Relaxed structures from a DFT study of the reaction Mg-O + HF → Mg-F + H-O of one molecule with one Mg-O bond in amorphous CaMgSi2O6

They can include metastable forms, forms that only their symmetry keeps from distorting, and reference structures, such as a clean host or a free molecule. Many lattices were held, and may come from another functional. Learned potentials proposed many of the starting structures, and made any amorphous part.

A cell of the film after the reaction (11 Ca, 1 F, 1 H, 11 Mg, 66 O and 22 Si atoms), relaxed in r2SCAN+rVV10:
112
Lattice="10.9165 -0.1221 -0.0619 -0.1246 11.3665 -0.1936 -0.0607 -0.1931 11.0046" pbc="T T T"
O 2.226 4.926 -0.059
Mg 10.119 2.665 -0.001
O 2.143 9.874 -0.04
Mg 2.443 7.944 0.216
O 8.221 8.389 0.227
O 8.978 5.768 0.506
Ca 9.762 10.308 0.453
H 8.503 4.913 0.667
O 9.056 1.108 0.821
O 3.665 0.689 0.878
Si 7.464 0.948 0.934
Ca 2.438 2.765 0.943
O 4.562 3.672 1.051
Si 8.453 7.158 1.221
Ca 5.956 8.719 1.173
Si 2.491 10.892 1.153
O 4.103 7.113 1.449
Ca 0.411 5.795 1.622
O 6.985 10.972 1.593
O 6.614 2.077 1.737
O 10.686 3.488 1.818
O 1.204 0.225 1.905
O 1.659 7.639 1.966
O 7.13 6.934 2.054
Si 5.56 3.233 2.186
O 9.783 7.377 2.19
O 3.168 10.165 2.436
Si 2.984 6.947 2.624
Ca 5.113 0.103 2.838
O 9.76 9.969 2.771
O 6.439 4.437 2.853
O 2.535 5.459 3.052
O 2.027 2.337 3.205
Si 10.231 3.026 3.297
Si 1.162 0.991 3.397
Si 9.949 8.508 3.373
O 5.865 8.983 3.4
O 10.493 1.393 3.519
O 4.797 2.469 3.461
O 8.616 3.171 3.536
Ca 8.485 0.254 3.886
Mg 7.009 7.131 3.946
O 3.378 7.936 3.923
Mg 1.945 9.477 3.949
Si 7.447 4.153 4.115
Mg 2.074 4.003 4.215
O 0.326 8.323 4.334
O 8.643 8.208 4.363
Si 4.738 8.665 4.485
O 1.59 0.026 4.598
O 0.077 3.924 4.559
O 6.309 0.77 4.703
O 7.936 5.526 4.783
Si 5.456 2.142 4.961
O 6.529 3.344 5.19
O 5.463 7.374 5.284
O 4.522 9.952 5.413
O 8.068 10.358 5.767
Si 8.63 8.846 5.889
O 0.979 6.547 6.028
O 1.953 9.198 5.962
Mg 6.153 10.887 6.025
O 4.323 1.919 6.059
O 2.435 4.248 6.11
O 8.919 1.961 6.155
Si 0.726 8.219 6.206
Mg 10.588 3.263 6.352
O 10.172 8.956 6.396
Ca 2.777 11.155 6.477
Si 2.122 5.677 6.811
Mg 8.247 5.897 6.758
O 3.518 6.502 6.844
Si 5.077 6.839 6.782
O 7.804 7.812 6.759
O 6.086 5.569 6.994
Ca 9.952 0.041 7.342
Si 8.224 2.688 7.423
Mg 3.465 3.066 7.408
O 9.016 4.143 7.496
O 0.531 2.219 7.64
O 6.689 3.11 7.781
O 5.359 7.997 7.878
O 6.227 0.153 8.026
O 0.876 8.015 7.961
Si 6.013 4.503 8.305
O 1.617 5.185 8.282
O 1.045 -0.123 8.37
O 3.425 9.826 8.487
O 2.946 1.613 8.635
O 8.518 1.56 8.61
O 4.483 4.22 8.646
O 9.399 6.663 8.637
Si 1.319 1.437 8.828
O 8.354 10.444 8.915
Si 7.476 0.323 9.027
Ca 7.54 8.328 9.037
Si 10.709 7.501 9.081
Si 4.369 8.634 9.072
Mg 1.485 9.662 9.065
O 6.839 5.311 9.424
Mg 8.855 4.889 9.529
O 3.592 7.397 9.747
Ca 4.533 0.256 9.764
Si 1.093 5.106 9.809
O 10.556 8.908 9.807
O 10.661 4.163 9.949
O 5.474 9.294 10.067
O 0.709 6.702 10.227
O 0.836 1.733 10.346
O 6.731 0.726 10.439
F 8.333 3.344 10.706
Ca 4.401 5.325 10.75

A cell of the film after the reaction (11 Ca, 1 F, 1 H, 11 Mg, 66 O and 22 Si atoms), relaxed in r2SCAN+rVV10:
112
Lattice="10.9165 -0.1221 -0.0619 -0.1246 11.3665 -0.1936 -0.0607 -0.1931 11.0046" pbc="T T T"
O 2.107 9.877 -0.056
O 2.247 4.92 -0.047
Mg 10.113 2.505 0.14
Mg 2.492 7.96 0.236
O 8.222 8.411 0.218
O 9.271 5.871 0.4
Ca 9.776 10.196 0.533
O 3.645 0.674 0.893
Si 7.447 0.887 0.933
O 9.05 0.987 0.864
Ca 2.47 2.784 0.992
O 4.594 3.65 1.051
Si 8.557 7.096 1.116
Ca 6.045 8.68 1.142
Si 2.468 10.878 1.153
O 4.128 7.089 1.435
O 6.915 10.937 1.593
O 6.68 2.089 1.706
Ca 0.329 5.835 1.671
O 10.744 3.438 1.804
O 1.185 0.2 1.923
O 7.218 6.858 1.958
O 1.686 7.604 1.966
Si 5.599 3.206 2.18
O 9.804 7.473 2.185
O 3.134 10.118 2.421
Si 3.012 6.902 2.609
Ca 5.094 0.014 2.88
O 6.435 4.418 2.887
O 9.748 10.017 2.879
O 2.587 5.412 3.043
O 2.059 2.299 3.223
Si 10.257 3.01 3.284
O 5.87 8.938 3.344
Si 1.179 0.962 3.417
O 4.835 2.418 3.443
Si 9.927 8.528 3.41
O 10.523 1.388 3.547
O 8.642 3.14 3.52
Mg 7.05 7.045 3.846
Ca 8.494 0.302 3.942
O 3.401 7.883 3.919
Mg 1.962 9.432 3.955
Si 7.473 4.12 4.115
Mg 2.099 3.976 4.199
O 8.622 8.165 4.376
O 0.317 8.306 4.354
Si 4.773 8.609 4.449
O 0.097 3.934 4.531
O 1.62 0.002 4.616
O 6.31 0.726 4.722
O 7.975 5.484 4.787
Si 5.471 2.108 4.954
O 6.569 3.289 5.191
O 5.546 7.348 5.245
O 4.528 9.902 5.366
O 8.034 10.31 5.779
Si 8.597 8.798 5.898
O 4.326 1.905 6.044
O 1.005 6.527 6.017
O 1.948 9.18 5.968
Mg 6.133 10.832 6.03
O 8.963 1.91 6.122
O 2.428 4.204 6.097
Si 0.715 8.2 6.191
Mg 10.575 3.226 6.293
O 10.147 8.929 6.393
Ca 2.811 11.114 6.472
Si 2.186 5.671 6.748
O 3.587 6.47 6.709
Si 5.144 6.818 6.74
Mg 8.305 5.859 6.779
O 7.796 7.763 6.783
O 6.134 5.545 7.004
Ca 9.878 -0.075 7.372
Si 8.236 2.641 7.392
Mg 3.494 3.052 7.404
O 9.043 4.083 7.456
O 6.711 3.084 7.777
O 0.476 2.426 7.854
O 0.859 8.003 7.945
O 5.345 7.981 7.85
O 6.138 0.103 8.029
O 1.008 -0.074 8.34
Si 6.034 4.474 8.306
O 1.82 5.248 8.274
O 8.474 1.441 8.511
O 3.393 9.8 8.477
O 2.93 1.606 8.627
O 4.503 4.193 8.639
O 9.406 6.61 8.598
Si 1.314 1.45 8.872
O 8.288 10.368 8.854
Si 7.419 0.255 8.995
H 0.01 3.554 8.955
Ca 7.524 8.265 9.047
Si 4.348 8.604 9.048
Mg 1.444 9.666 9.041
Si 10.687 7.479 9.058
O 6.812 5.279 9.462
O 10.81 4.123 9.625
Mg 8.806 4.893 9.693
O 3.578 7.363 9.726
Ca 4.511 0.21 9.792
Si 1.251 5.194 9.762
O 10.53 8.892 9.778
O 5.441 9.266 10.052
O 0.727 6.697 10.197
O 6.733 0.676 10.429
O 0.849 1.721 10.403
F 8.525 3.162 10.448
Ca 4.493 5.312 10.763

A cell of the film after the gas was taken out (11 Ca, 11 Mg, 66 O and 22 Si atoms), relaxed in r2SCAN+rVV10:
110
Lattice="10.9165 -0.1221 -0.0619 -0.1246 11.3665 -0.1936 -0.0607 -0.1931 11.0046" pbc="T T T"
Mg 10.383 2.627 0.028
O 7.999 8.244 -0.01
O 2.147 9.637 0.191
Ca 9.31 10.218 0.33
Mg 2.361 7.623 0.357
O 8.912 5.658 0.486
O 9.023 1.279 0.605
O 3.68 0.557 0.842
Si 7.451 1.018 0.775
O 4.612 3.628 0.929
Ca 2.434 2.79 1.029
Si 8.409 7.047 1.031
Ca 5.925 8.643 1.114
Si 2.528 10.797 1.248
O 6.994 10.955 1.265
O 4.238 6.984 1.426
O 6.626 2.044 1.715
O 0.096 3.488 1.814
O 9.708 7.672 1.901
O 1.292 0.186 2.031
O 7.16 7.013 2.029
Si 5.635 3.296 2.067
O 1.82 6.855 2.078
O 6.589 4.47 2.647
O 3.26 10.182 2.558
Si 3.298 6.633 2.712
O 9.506 10.253 2.673
Ca 5.22 0.106 2.75
Si 9.856 8.771 3.106
Si 10.427 3.046 3.206
Ca 0.129 6.161 3.183
O 2.228 2.241 3.34
O 8.768 3.139 3.28
O 4.882 2.599 3.379
O 5.912 9.059 3.405
Si 1.295 0.947 3.514
O 3.434 5.253 3.502
O 10.673 1.458 3.639
O 3.44 7.916 3.842
O 0.331 8.483 3.822
Si 7.652 4.192 3.852
Mg 7.069 7.183 3.887
Ca 8.582 0.568 4.032
Mg 1.999 9.431 3.988
O 8.713 8.269 4.233
Mg 3.073 3.602 4.401
O 0.01 4.16 4.434
Si 4.766 8.656 4.447
O 8.143 5.558 4.554
O 1.64 -0.029 4.74
O 6.242 0.824 4.745
Si 5.582 2.304 4.87
O 6.791 3.374 4.967
O 5.474 7.336 5.234
O 4.525 9.884 5.459
O 4.306 2.503 5.808
Si 8.702 8.809 5.779
O 8.149 10.332 5.767
Mg 6.202 10.81 5.947
O 9.005 1.821 6.007
O 0.891 6.564 6.027
O 1.956 9.024 5.95
O 2.109 4.095 6.13
Mg -0.024 3.422 6.311
O 10.244 8.848 6.321
Si 0.773 8.166 6.506
Mg 8.298 5.823 6.606
O 7.846 7.755 6.605
Ca 2.757 10.952 6.575
O 3.479 6.265 6.7
Si 5.025 6.718 6.683
Si 2.006 5.578 6.78
O 6.113 5.505 6.896
Si 8.334 2.667 7.211
O 9.125 4.099 7.233
Ca 9.992 0.029 7.318
Mg 3.356 3.034 7.423
O 6.747 3.005 7.468
O 0.563 2.098 7.612
O 5.222 7.841 7.84
O 6.228 0.112 7.935
Si 6.062 4.334 8.124
O 0.892 7.998 8.138
O 0.895 11.116 8.24
O 1.463 5.198 8.253
O 2.994 1.422 8.465
O 8.542 1.601 8.488
O 4.533 4.103 8.511
O 3.309 9.707 8.541
O 9.384 6.677 8.605
Si 1.371 1.32 8.793
Si 7.466 0.4 8.928
Ca 7.433 8.363 8.872
O 8.311 10.501 8.956
Si 4.274 8.505 9.075
Si 10.663 7.436 9.225
O 6.92 4.978 9.307
Mg 1.433 9.632 9.337
Mg 8.862 5.025 9.642
Ca 4.55 0.126 9.761
O 10.554 4.006 9.831
Si 0.999 4.99 9.83
O 3.518 7.285 9.788
O 10.517 8.851 9.938
O 5.418 9.229 9.972
O 6.688 0.927 10.288
O 1.006 1.665 10.325
O 0.648 6.576 10.277
Ca 4.412 5.225 10.594
O 2.236 4.511 10.707

A cell of the film with the gas or its products, at a minimum along the reaction's path (11 Ca, 1 F, 1 H, 11 Mg, 66 O and 22 Si atoms), relaxed in r2SCAN+rVV10:
112
Lattice="11.088 0.1315 -0.0859 0.1292 11.3182 0.2728 -0.0881 0.2735 10.9862" pbc="T T T"
Ca 3.627 3.932 0.155
Si 8.654 8.927 0.219
O 2.68 0.284 0.254
O 11.154 6.851 0.351
Ca 7.103 5.236 0.532
O 8.625 7.385 0.769
O 4.954 7.868 0.79
O 1.993 8.954 0.799
O 5.372 10.493 0.813
O 9.328 4.935 0.863
Mg 1.888 6.355 1.122
O 6.804 2.728 1.225
O 1.589 4.413 1.198
O 9.097 10.013 1.232
Si 9.894 6.409 1.298
Mg 4.024 0.959 1.448
O 5.081 5.041 1.653
Si 5.096 9.157 1.745
O 3.044 2.513 2.281
Si 1.746 3.481 2.521
Si 2.244 8.885 2.468
O 3.758 9.51 2.545
O 5.521 0.893 2.699
O 0.355 2.548 2.668
Si 6.541 2.131 2.77
O 2.117 7.322 2.781
H 7.133 8.553 2.774
O 10.243 6.306 2.85
O 6.216 8.957 2.911
Ca 9.252 4.002 2.987
Si 5.669 4.888 3.148
O 7.264 5.269 3.172
O 1.24 9.831 3.236
Ca 10.044 10.022 3.18
O 8.029 2.029 3.34
O 5.636 3.284 3.557
F 8.351 8.369 3.59
O 1.737 4.453 3.818
O 10.58 0.558 4.144
Si 0.214 1.872 4.187
O 4.914 5.753 4.319
Ca 4.051 1.613 4.39
Ca 0.738 6.572 4.456
O 10.188 2.942 4.829
Mg 7.075 9.364 4.821
Mg 8.683 1.118 4.931
O 1.663 1.78 4.894
O 3.601 10.774 5.011
O 10.771 8.738 5.14
O 3.943 8.066 5.155
O 8.673 10.454 5.203
Ca 7.588 6.058 5.439
Ca 1.36 10.553 5.378
O 6.498 1.322 5.543
Mg 2.247 3.852 5.548
Si 4.261 6.501 5.628
Si 4.141 9.531 5.832
O 3.96 3.139 6.034
Si 9.458 9.193 5.958
O 2.818 5.871 6.084
O 8.194 8.194 6.214
O 9.653 5.459 6.279
O 5.694 9.715 6.28
Si 6.869 2.562 6.538
O 6.739 4.148 6.466
Mg 10.111 3.528 6.624
O 5.444 6.608 6.754
O 8.416 2.181 6.959
O 1.078 3.564 7.114
O 3.097 9.569 7.136
O 10.136 9.81 7.367
Mg 6.176 11.349 7.371
Si 4.318 3.032 7.576
O 5.706 2.12 7.736
Si 9.432 5.65 7.901
Ca 6.652 8.167 8.051
O 7.654 10.349 8.119
O 3.089 2.043 8.204
Mg 6.156 5.201 8.237
O 7.95 6.223 8.23
Ca 2.128 5.804 8.313
Si 1.59 2.765 8.419
O 9.597 4.104 8.475
O 4.32 4.37 8.451
O 10.718 6.347 8.607
Si 9.166 10.334 8.555
Si 2.836 9.077 8.653
O 9.449 0.478 8.831
O 0.651 1.497 8.78
O 1.623 8.065 8.759
Mg 8.502 2.592 9.009
O 4.222 8.401 9.199
O 5.3 11.036 9.191
O 2.492 10.439 9.512
Mg 3.675 0.779 9.578
O 1.752 3.831 9.602
Mg 11.02 7.952 9.554
Si 10.617 1.118 9.781
O 6.915 3.589 9.759
O 9.47 9.204 9.765
O 5.761 6.486 9.873
O 6.998 0.987 10.36
Si 4.488 7.301 10.42
O 9.906 2.329 10.498
Ca 10.829 4.432 10.481
Si 6.266 10.903 10.468
O 3.127 6.446 10.612
O 7.083 9.495 10.55
O 4.692 2.177 10.734
Si 6.298 2.452 10.732
O 0.287 11.063 10.947
Si 1.837 10.65 11.027

A cell of the film after the reaction (11 Ca, 1 F, 1 H, 11 Mg, 66 O and 22 Si atoms), relaxed in r2SCAN+rVV10:
112
Lattice="11.088 0.1315 -0.0859 0.1292 11.3182 0.2728 -0.0881 0.2735 10.9862" pbc="T T T"
Ca 3.62 4.022 0.174
O 0.088 6.66 0.215
O 2.637 0.354 0.319
O 8.637 7.373 0.498
O 5.302 10.533 0.647
Ca 7.124 5.321 0.698
O 5.202 7.879 0.831
O 2.154 8.996 0.919
Mg 1.908 6.457 1.024
O 6.711 2.782 1.179
O 9.454 5.083 1.237
Si 9.964 6.632 1.239
O 1.577 4.511 1.252
O 8.969 9.901 1.25
Mg 3.975 1.1 1.43
O 5.064 5.062 1.702
Si 5.351 9.248 1.687
H 7.546 9.739 2.102
O 2.967 2.597 2.338
Si 1.663 3.561 2.567
O 10.381 7.256 2.646
Si 2.566 8.795 2.555
O 6.716 9.429 2.58
O 5.455 0.911 2.652
Si 6.476 2.15 2.71
O 0.269 2.614 2.676
O 2.406 7.215 2.722
O 4.085 9.4 2.656
Ca 10.374 9.747 3.002
O 7.988 2.018 3.194
Ca 9.154 3.983 3.239
Si 5.597 4.875 3.215
O 7.21 5.199 3.239
O 1.535 9.64 3.405
O 5.582 3.249 3.563
O 10.632 0.41 3.87
O 1.531 4.503 3.882
Si 0.161 1.761 4.112
F 6.376 7.601 4.338
Ca 3.951 1.636 4.365
O 4.734 5.605 4.393
Ca 0.949 6.751 4.41
Mg 8.658 0.94 4.636
Mg 6.969 9.282 4.738
O 1.593 1.721 4.845
O 8.686 10.259 4.828
O 10.062 2.621 4.895
O 10.852 8.739 5.144
O 3.616 10.8 5.09
O 3.786 8.066 5.24
Ca 1.374 10.563 5.444
Ca 7.406 6.068 5.519
O 6.771 1.305 5.571
Mg 2.14 3.887 5.586
Si 4.188 6.492 5.66
Si 9.492 9.213 5.852
Si 4.122 9.524 5.889
O 3.842 3.123 6.018
O 2.715 5.876 6.096
O 9.523 5.242 6.157
O 8.297 8.204 6.214
O 5.69 9.694 6.283
O 6.639 4.122 6.454
Si 6.929 2.567 6.61
Mg 10.057 3.399 6.672
O 5.321 6.6 6.83
O 0.994 3.469 7.137
O 8.402 2.321 7.248
O 3.127 9.62 7.23
O 10.113 10.074 7.177
Mg 6.151 11.378 7.291
Si 4.276 3.039 7.543
O 5.64 2.09 7.651
Si 9.434 5.673 7.753
Ca 6.679 8.184 7.988
O 7.662 10.445 8.042
O 7.93 6.213 8.088
O 3.049 2.085 8.243
O 10.713 6.577 8.159
Mg 6.132 5.199 8.27
Ca 2.111 5.858 8.303
O 4.296 4.371 8.432
Si 9.178 10.459 8.448
Si 1.557 2.799 8.489
O 9.703 4.261 8.595
Si 2.895 9.115 8.745
O 1.692 8.09 8.848
O 9.499 0.501 8.896
O 0.695 1.514 8.977
Mg 8.55 2.773 9.14
O 5.247 11.103 9.078
O 4.301 8.484 9.292
Mg 10.985 7.969 9.372
Mg 3.625 0.8 9.591
O 1.7 3.93 9.621
O 9.487 9.281 9.636
O 2.483 10.463 9.605
O 6.875 3.662 9.741
Si 10.615 1.116 9.906
O 5.84 6.491 9.901
O 6.945 1.054 10.299
Si 6.226 10.975 10.333
O 7.075 9.579 10.409
Si 4.606 7.347 10.471
O 9.888 2.335 10.61
O 3.228 6.516 10.649
O 4.628 2.241 10.7
Si 6.234 2.513 10.68
Ca 10.825 4.429 10.678
Si 8.538 9.217 11.039
Si 1.854 10.668 11.13
O 0.275 11.041 11.097

A cell of the film after the reaction (11 Ca, 1 F, 1 H, 11 Mg, 66 O and 22 Si atoms), relaxed in r2SCAN+rVV10:
112
Lattice="10.9165 -0.1221 -0.0619 -0.1246 11.3665 -0.1936 -0.0607 -0.1931 11.0046" pbc="T T T"
Mg 10.374 2.595 0.02
O 2.136 4.857 0.006
O 2.12 9.703 0.034
Mg 2.39 7.768 0.317
O 8.091 8.54 0.25
O 9.027 5.916 0.45
O 9.179 1.133 0.572
Ca 9.815 10.287 0.647
O 3.653 0.544 0.888
O 4.688 3.725 0.875
Si 7.62 1.199 0.969
Ca 2.558 2.776 1.09
Si 8.426 7.221 1.138
Ca 5.745 8.487 1.103
O 7.128 2.72 1.192
Si 2.475 10.764 1.19
O 4.053 6.928 1.421
Ca 0.106 5.795 1.678
O 1.163 0.05 1.94
Si 5.841 3.416 1.905
O -0.049 3.507 1.853
O 7.101 6.976 1.985
O 7.205 0.183 2.13
O 1.646 7.328 2.084
O 9.702 7.571 2.174
O 3.124 10.03 2.479
Si 3.026 6.671 2.676
O 6.536 4.588 2.814
Ca 5.086 -0.036 2.961
O 5.225 2.366 3.024
O 9.69 10.077 2.983
O 2.838 5.178 3.205
O 2.156 2.074 3.271
Si 10.392 2.973 3.282
O 5.768 8.957 3.306
Si 1.156 0.817 3.44
O 10.527 1.333 3.504
O 8.776 3.235 3.451
Si 9.822 8.567 3.461
Mg 6.992 7.067 3.868
O 3.384 7.772 3.911
Mg 1.899 9.247 3.95
Si 7.608 4.228 4.005
Ca 8.424 0.422 4.163
Mg 2.446 3.695 4.394
O 0.186 8.22 4.391
O 8.496 8.246 4.405
Si 4.713 8.565 4.443
O 0.256 3.829 4.528
O 1.374 11.194 4.46
Si 5.487 2.364 4.673
O 8.068 5.581 4.726
O 6.085 0.858 4.826
O 6.732 3.342 5.026
O 5.483 7.294 5.246
O 4.136 2.861 5.356
O 4.46 9.822 5.394
Si 8.484 8.855 5.939
O 7.853 10.336 5.876
O 1.914 8.965 5.957
Mg 5.892 10.982 6.104
O 8.906 1.724 6.219
O 0.846 6.452 6.151
Si 0.596 8.131 6.239
O 2.069 4.081 6.339
O 10.067 8.961 6.404
Mg 0.045 3.51 6.467
Ca 2.628 10.898 6.515
Mg 8.307 5.892 6.723
O 3.51 6.263 6.735
Si 5.055 6.721 6.725
O 7.75 7.778 6.835
F 4.511 0.839 6.943
Si 2.033 5.598 6.898
O 6.134 5.506 6.977
Ca 10.041 -0.029 7.294
Mg 3.549 2.846 7.252
O 9.131 4.13 7.331
Si 8.386 2.682 7.387
O 6.762 2.982 7.582
O 0.439 2.124 7.746
O 5.244 7.881 7.84
H 6.228 1.351 7.856
O 0.769 8.026 8.018
O 6.514 0.433 8.098
Si 6.055 4.344 8.19
O 0.946 11.186 8.255
O 1.619 5.269 8.433
O 4.526 4.038 8.494
O 3.375 9.766 8.516
O 2.933 1.648 8.693
O 9.343 6.672 8.651
O 8.626 1.844 8.847
Si 1.343 1.395 8.889
O 8.495 10.557 8.856
Ca 7.581 8.47 9.057
Si 4.329 8.565 9.056
Si 7.751 0.493 9.228
Si 10.643 7.484 9.161
Mg 1.439 9.6 9.174
O 6.881 4.976 9.404
Mg 8.825 5.043 9.669
Ca 4.499 0.219 9.779
O 3.569 7.36 9.801
Si 0.999 5.061 9.898
O 10.485 8.875 9.919
O 10.548 4.091 9.959
O 5.475 9.267 9.981
O 0.617 6.657 10.309
O 0.98 1.667 10.441
O 6.789 0.615 10.542
Ca 4.279 5.23 10.537

A cell of the film after the reaction (11 Ca, 1 F, 1 H, 11 Mg, 66 O and 22 Si atoms), relaxed in r2SCAN+rVV10:
112
Lattice="11.6196 -0.3585 -0.2594 -0.3562 11.3331 -0.1725 -0.2551 -0.1723 10.9692" pbc="T T T"
O 10.857 9.03 -0.167
Si 7.481 10.435 -0.084
Si 3.102 5.128 -0.048
Mg 4.074 7.817 -0.044
O 11.061 6.504 0.09
O 2.204 6.383 0.341
Ca 4.299 0.229 0.376
Si 10.077 7.774 0.48
O 6.114 11.053 0.459
O 2.765 9.271 0.569
Ca 10.704 -0.306 0.837
Si 1.618 2.536 0.793
O 8.316 9.655 1.021
O 4.28 5.12 1.06
O 8.81 5.058 1.32
O 2.511 1.364 1.394
O 8 2.527 1.497
Mg 0.767 6.418 1.681
H 8.797 1.945 1.783
O 0.895 3.554 1.836
O 9.798 7.716 2.084
O 4.189 7.956 2.12
Si 2.74 8.843 2.147
F 9.158 0.677 2.167
Si 7.966 4.065 2.224
O 6.366 4.226 2.173
Mg 7.078 0.648 2.284
Si 4.873 4.642 2.462
O 5.206 1.042 2.604
Mg 8.136 8.698 2.642
O 1.533 7.904 2.668
O 6.71 7.511 2.891
Mg 9.599 5.949 2.978
Mg 2.182 0.398 3.083
O 0.234 0.453 3.063
O 4.04 3.425 3.085
O 2.877 10.106 3.14
O -0.191 5.487 3.155
Si 0.303 3.956 3.301
Si 5.209 7.385 3.286
O 10.897 2.463 3.554
O 4.799 5.814 3.596
O 6.909 10.733 3.576
Si 4.631 2.041 3.722
O 8.534 4.285 3.708
Si 11.198 0.902 4.054
O 1.557 3.987 4.342
O 3.359 1.275 4.414
O 8.648 9.186 4.545
O 9.789 0.326 4.601
O 4.71 8.179 4.643
Ca 4.603 10.656 4.598
Si 8.109 10.768 4.654
O 9.939 6.825 4.813
Ca 0.667 7.804 4.78
O 5.72 2.364 4.868
O 0.628 1.236 5.54
Si 9.65 8.262 5.508
O 11.038 9.021 5.71
Ca 5.6 4.577 5.797
Si 1.549 4.745 5.788
Mg 2.354 1.989 5.897
Ca 9.099 4.694 5.859
O 7.272 6.132 5.937
O 1.907 6.3 5.851
O 7.847 -0.083 6.213
Si 4.673 7.887 6.269
Mg 6.671 1.472 6.39
O 0.026 4.55 6.416
O 2.618 3.853 6.629
O 3.433 8.884 6.681
O 7.486 3.367 6.776
O 4.5 6.404 6.83
O 6.13 8.462 6.761
O 5.108 0.36 6.907
O 8.751 8.169 6.91
Si 7.323 7.339 6.952
Ca 0.189 11.151 7.207
O 2.66 0.966 7.574
Mg 2.794 6.17 7.848
O 5.29 3.766 7.961
O 9.983 4.92 7.998
Si -0.125 4.817 8.066
Si 4.131 0.477 8.187
Si 6.802 3.192 8.249
Si 2.801 9.12 8.21
O 1.238 9.41 8.226
Ca 8.491 -0.385 8.272
O 10.573 0.575 8.375
O 7.115 1.614 8.541
O 7.106 6.756 8.483
O 0.984 5.863 8.563
Ca 3.102 3.054 8.681
O 0.226 3.324 8.733
O 3.661 10.356 8.823
O 3.087 7.78 9.062
Si 10.899 1.873 9.278
Mg 5.574 5.319 9.296
O 4.364 1.423 9.484
O 3.6 5.159 9.507
O 7.158 3.982 9.641
O 7.011 9.212 9.595
Si 7.042 7.6 9.908
Ca 0.708 7.874 9.934
O 9.69 2.643 9.989
Ca 9.211 4.901 10.126
Mg 7.896 2.013 10.37
O 8.52 0.112 10.466
O 5.67 7.02 10.512
O 8.438 7.177 10.597
O 0.247 1.658 10.794
O 2.219 3.44 10.843

A cell of the film after the reaction (11 Ca, 1 F, 1 H, 11 Mg, 66 O and 22 Si atoms), relaxed in r2SCAN+rVV10:
112
Lattice="10.9165 -0.1221 -0.0619 -0.1246 11.3665 -0.1936 -0.0607 -0.1931 11.0046" pbc="T T T"
O 2.379 4.987 -0.064
Mg 10.305 2.652 -0.024
O 2.217 9.918 0
Mg 2.471 7.958 0.241
O 8.15 8.203 0.202
Ca 9.374 10.193 0.303
O 9.004 1.267 0.568
O 8.979 5.591 0.576
Si 7.43 1.008 0.712
O 4.563 3.641 0.95
O 3.645 0.727 0.958
Ca 2.443 2.832 1.036
Ca 5.991 8.654 1.12
Si 8.416 6.945 1.193
Si 2.454 10.934 1.222
O 4.128 7.159 1.408
O 7.053 11.001 1.376
Ca 0.243 5.774 1.528
O 6.606 2.081 1.597
O 10.806 3.372 1.757
O 1.171 0.247 1.976
O 7.06 6.872 2.027
O 1.664 7.494 1.96
Si 5.549 3.218 2.094
O 9.713 7.309 2.21
O 3.111 10.242 2.539
Si 3.034 6.895 2.598
O 9.689 9.923 2.66
Ca 5.136 0.081 2.761
O 6.407 4.417 2.751
O 2.795 5.388 3.088
Si 10.238 3.047 3.236
O 2.045 2.278 3.327
Si 9.935 8.485 3.315
O 5.887 9.048 3.335
O 4.815 2.427 3.368
O 8.629 3.232 3.421
Si 1.1 0.986 3.467
Ca 8.425 0.166 3.616
O 10.428 1.413 3.551
Mg 7.018 7.203 3.871
O 3.403 7.946 3.876
Si 7.437 4.187 3.994
Mg 1.934 9.495 3.992
Mg 2.11 4.012 4.188
O 0.324 8.376 4.286
O 0.118 4.032 4.396
O 8.658 8.223 4.368
Si 4.751 8.694 4.412
O 6.355 0.784 4.624
O 7.885 5.581 4.63
O 1.342 0.037 4.75
Si 5.494 2.157 4.872
O 6.546 3.369 5.09
O 5.509 7.435 5.245
O 4.537 9.988 5.325
O 8.138 10.449 5.628
Si 8.671 8.939 5.858
Mg 6.2 10.878 5.933
O 4.383 1.962 5.998
O 1.033 6.621 6.029
O 1.99 9.216 5.966
O 2.231 4.208 6.14
O 9.23 2.326 6.245
Si 0.744 8.271 6.24
Mg -0.056 3.66 6.319
O 10.216 9.062 6.343
Mg 8.265 6.032 6.492
Ca 10.387 0.222 6.608
Ca 2.951 11.098 6.565
O 3.6 6.349 6.706
Si 5.116 6.838 6.717
Si 2.125 5.698 6.802
O 7.841 7.924 6.754
F 9.661 4.876 6.937
O 6.212 5.634 6.964
Mg 3.507 3.067 7.362
Si 8.383 2.411 7.592
O 0.594 2.423 7.718
O 6.98 3.202 7.685
O 5.854 11.092 7.815
O 5.285 7.968 7.856
O 8.297 0.86 8.044
O 0.83 8.097 7.976
Si 6.161 4.504 8.23
O 1.025 -0.039 8.261
O 1.691 5.279 8.31
O 3.008 1.572 8.548
O 4.637 4.169 8.534
O 3.316 9.775 8.49
H 10.156 3.086 8.698
Si 1.379 1.48 8.789
O 9.404 6.754 8.784
Si 7.281 -0.066 8.937
O 9.184 3.08 8.906
Ca 7.419 8.032 9.046
Si 10.724 7.584 9.15
Si 4.28 8.592 9.056
Mg 1.406 9.78 9.12
O 8.047 10.119 9.291
O 6.938 5.277 9.409
Mg 8.948 5.041 9.697
O 3.541 7.321 9.701
Ca 4.431 0.163 9.845
Si 1.232 5.221 9.855
O 10.625 8.988 9.894
O 5.328 9.258 10.098
O 6.66 0.812 10.227
O -0.101 4.405 10.188
O 0.786 6.794 10.247
O 0.975 1.75 10.331
Ca 4.494 5.336 10.72
